Simulation summary

With PBE, we obtain for ZrSnO4 [No. 7] a hole mass (harmonic mean over directions) of 2.566 m_e. With PBE, we obtain for Cs2Al2SO3 [No. 166] (+1.5% biaxial strain in the (0001) plane, other dimensions held) (remark: doubtful) a hole mass (harmonic mean over directions) of 1.874 m_e. Calculations on LiInO2 [I41/amd] (at 20 GPa) with PBEsol (remark: doubtful) yield a hole mass (harmonic mean over directions) of 0.724 m_e. With r²SCAN, we obtain for disilicon dinitride oxide [No. 36] a hole mass (harmonic mean over directions) of 2.430 m_e. Calculations on Mg2SnSe3 [No. 71] (on the lattice of Mg2SnS3) with PBEsol (remark: doubtful: the gap is so narrow that the bands may be inverted) yield a hole mass (harmonic mean over directions) of 0.151 m_e. Calculations on SnSi4Ge5 [No. 44] with vdW-DF-cx yield a hole mass (harmonic mean over directions) of 0.099 m_e. Calculations on M'-type yttrium orthotantalate (-0.5% biaxial strain in the (100) plane) with PBEsol yield a hole mass (harmonic mean over directions) of 1.820 m_e, an energy relative to the unstrained cell of 0.671 meV/atom and a mean in-plane stress, positive in tension of -1.394 GPa. With GFN1-xTB (tight binding), we obtain for SnSi6Ge7 [No. 146] (+1.6% biaxial strain in the (0001) plane) (remark: doubtful: the result may have an error that comes from the set-up or the analysis) a hole mass (harmonic mean over directions) of 0.197 m_e. Calculations on Y3Sc2AlN6 [P3m1] with PBE (remark: doubtful: the gap is so narrow that the bands may be inverted) yield a hole mass (harmonic mean over directions) of 0.408 m_e. With LDA, we obtain for K2TaNbO6 [No. 123] (remark: doubtful) a hole mass (harmonic mean over directions) of 1.418 m_e. With GLLB-SC, we obtain for a two-dimensional (2D) nanosheet of InGaS2 a hole mass (harmonic mean over directions) of 3.755 m_e. With r2SCAN+D3(BJ)-ATM, we obtain for Sc2TaNbO8 [I-4] (-2% biaxial strain in the (001) plane) a hole mass (harmonic mean over directions) of 1.680 m_e.